Calculated properties

CdHg₂Te₃ [F222] was studied in Stillinger-Weber (force field) (remark: doubtful: it relaxed to a cell whose proportions differ from the given one's by over 8%), where its average volume per atom equals 28 Å³ per atom.

Within rev-vdW-DF2, Zr2Se3Te [C2/m] is found to have an average volume per atom of 27 Å³ per atom.

Within MACE-MPA-0 (machine-learned potential), Sr₂UCu₂S₅ [C2/m] (+3% strain applied along the [001] axis) is found to have an average volume per atom of 22 Å³ per atom.

Within GFN1-xTB (tight binding), InB₃NP₃ [Pm] is found to have an average volume per atom of 13 Å³ per atom.

Within r2SCAN, Nb₃MoN₄ [P-6m2] (biaxially strained by +0.5% in the (0001) plane) is found to have an average volume per atom of 11 Å³ per atom.

Within PBEsol, W₄Cr₃ReSn₄ [Amm2] is found to have an average volume per atom of 17 Å³ per atom.

Within PET-OMAD-S (machine-learned potential), orthorhombic perovskite YScO₃ (-1% strain applied along the [001] axis) is found to have an average volume per atom of 12 Å³ per atom.

Ta₆O [C2/m] (under an applied pressure of 6 GPa) was studied in r2SCAN, where its average volume per atom equals 16 Å³ per atom.

Within r2SCAN, Ga₅Sb₂AsSe₃ [Pmm2] is found to have an average volume per atom of 27 Å³ per atom.

Sc3AlN4 [Cmmm] was studied in r2SCAN, where its average volume per atom equals 11 Å³ per atom.

C₁₄Cl₈S₂ [P2₁/c] was studied in rVV10, where its average volume per atom equals 17 Å³ per atom.

Within PET-OMat-S (machine-learned potential), Ba3As2Sb [P-62m] (-2.4% biaxial strain in the (10-10) plane) is found to have an average volume per atom of 39 Å³ per atom.

Within PBEsol, LaY₃Ag₂ [P4/mmm] is found to have an average volume per atom of 26 Å³ per atom.

Sc₂Pd₂Pb [P4/mbm] (biaxially strained by -1.5% in the (110) plane) was studied in r2SCAN, where its average volume per atom equals 19 Å³ per atom.

Within PBEsol, Pb2SiGe2 [Cm] (+2% uniaxial strain along [100]) is found to have an average volume per atom of 29 Å³ per atom.

Within LDA, TiSi2O6 [C2] is found to have an average volume per atom of 13 Å³ per atom.